ordered Ge0.25Si0.75O2 (P2/m, No. 10), fixed SnSi3O8 cell / GGA-PBE / average nearest-neighbour interatomic distance: 1.844 Å / ⟨d⟩ from the Ge site to its 6 NNs: 1.936 Å
C2 Si1 Ta1 Ti2 (P-6m2, No. 187) / r²SCAN / lattice parameter along the a axis: 3.104 Å / lattice parameter c: 17.66 Å / crystallographic density D_x: 7.412 g/cc / average nearest-neighbour interatomic distance: 2.233 Å